Simulation summary

triclinic BiSbS<sub>2</sub>Br<sub>2</sub> (P-1, triclinic)
functional: DD-r2SCANH
calculated energy gap: 2.44 eV

triclinic ordered AuSI<sub>0.75</sub>Br<sub>0.25</sub> (P1, triclinic)
functional: r2SCAN+D3(BJ)
calculated energy gap: 0.48 eV